Simulation summary

Nb₄N₃ [I4/mmm], chromium diffusion via vacancies, Nb-site substitutional–vacancy pair, vacancy also on the Nb site
functional: optB86b-vdW on r2SCAN geometries
remark: the same calculation in r2SCAN missed its lab check
activation energy of diffusion at a fixed vacancy concentration: 3.00 eV

MoP [P6̄m2], magnesium diffusion via vacancies, Mo-site substitutional–vacancy pair, vacancy also on the Mo site
functional: RPBE on r2SCAN geometries
remark: the same calculation in r2SCAN missed its lab check; a structure wasn't relaxed in its final electronic state; a saddle isn't fully relaxed
activation energy of diffusion at a fixed vacancy concentration: 3.57 eV

TaN [P6̄2m], gallium diffusion via vacancies, Ta-site substitutional–vacancy pair, vacancy also on the Ta site
functional: optB86b-vdW on r2SCAN geometries
remark: the same calculation in r2SCAN missed its lab check; may not be converged with the cell's size
activation energy of diffusion at a fixed vacancy concentration: 4.54 eV

HfB₂ [P6/mmm], lithium diffusion via vacancies, Hf-site substitutional–vacancy pair, vacancy also on the Hf site
functional: PBEsol on r2SCAN geometries
remark: the same calculation in r2SCAN missed its lab check; may not be converged with the cell's size
activation energy of diffusion at a fixed vacancy concentration: 5.59 eV

NiSi₂ [Fm3̄m], silver diffusion via vacancies, Si-site substitutional–vacancy pair, vacancy also on the Si site
functional: r²SCAN
remark: this method missed its lab check; an upper bound
activation energy of diffusion at a fixed vacancy concentration: 1.52 eV

RhAl [Pm3̄m], gallium diffusion via vacancies, Al-site substitutional–vacancy pair, vacancy also on the Al site
functional: PBEsol on r2SCAN geometries
remark: the same calculation in r2SCAN missed its lab check
activation energy of diffusion at a fixed vacancy concentration: 2.04 eV

Mo₂C [Pbcn], iron diffusion via vacancies, on the Mo site, paired with a V_Mo, axes a < c < b
functional: PBEsol on r2SCAN geometries
remark: the same calculation in r2SCAN missed its lab check
activation energy of diffusion at a fixed vacancy concentration: 2.33 eV

TiAlN2 [I41/amd], Sb migration by the vacancy mechanism, an ordered alloy, on N's site, paired with a vacancy of N
functional: r²SCAN
remark: this method missed its lab check
activation energy of diffusion at a fixed vacancy concentration: 2.52 eV

RuSi [Pm-3m], Na migration by the vacancy mechanism, on Si's site, paired with a vacancy of Si
functional: RPBE on r2SCAN geometries
remark: the same calculation in r2SCAN missed its lab check; may not be converged with the cell's size
activation energy of diffusion at a fixed vacancy concentration: 2.36 eV

Ti5Si3 [P63/mcm], Bi migration by the vacancy mechanism, on Ti's site, paired with a vacancy of Ti
functional: RPBE on r2SCAN geometries
remark: the same calculation in r2SCAN missed its lab check
activation energy of diffusion at a fixed vacancy concentration: 1.89 eV

V₂N [P3̄1m], lithium diffusion via vacancies, V-site substitutional–vacancy pair, vacancy also on the V site
functional: r²SCAN
remark: this method missed its lab check; a structure wasn't relaxed in its final electronic state
activation energy of diffusion at a fixed vacancy concentration: 2.45 eV

Ni₃Si [Pm3̄m], manganese diffusion via vacancies, Ni-site substitutional–vacancy pair, vacancy also on the Ni site
functional: RPBE on r2SCAN geometries
remark: the same calculation in r2SCAN missed its lab check; an upper bound
activation energy of diffusion at a fixed vacancy concentration: 0.90 eV